Simulation summary

SrCdO2 (space group Pnma) by r2SCAN+D4 → lowest optical phonon frequency at Γ (imaginary shown as negative) 62.89 cm⁻¹
Ba2PdO4 (space group Cmmm) by DFT (r2SCAN) → average volume per atom 19.4 Å^3/atom
Zr2TiCo6Sn3 (space group Immm) by DFT (r2SCAN) → lowest optical phonon frequency at Γ (imaginary shown as negative) 108.5 cm⁻¹
Cs3SbTe3 (space group R3m) by hybrid DFT (HSE06) → average volume per atom 49.3 Å^3/atom